DFT results

Crystal & System & Theory & Remark & IR band intensity per simulation cell (sum over both field directions parallel to the surface) [km/mol] \\
\hline
α-cristobalite SiO2(101) with 4.9 single silanols per nm² & band of the O-H stretch of OH bonded to Si (one mode per cell) at the reacting site before the step Hf-O-H* + HfCl4 → Hf-O-HfCl3* + HCl (earlier: HfCl4 binds at O-H and loses Cl as HCl, then H2O replaces the grafted group's Cl with OH, releasing HCl (three times)), 1.6 nm² cell & GGA-PBEsol & not checked against measurements; rough, from few k-points & 200 \\